{"formula": "LaNi₂SnAs", "sg": "P4/nmm", "xc": "DFT-r2SCAN", "nearest neighbours (Ni–As) [Å]": 2.40, "nearest neighbours (Ni–Sn) [Å]": 2.55, "nearest neighbours (La–As) [Å]": 3.20}
{"formula": "Cs₂Cu₂PaS₄", "sg": "C2/m", "xc": "r²SCAN+rVV10", "hole mass (along b) [m_e]": 0.34, "hole mass (at 20° from c) [m_e]": 3.7, "hole mass (at 5° from [101]) [m_e]": 8.4}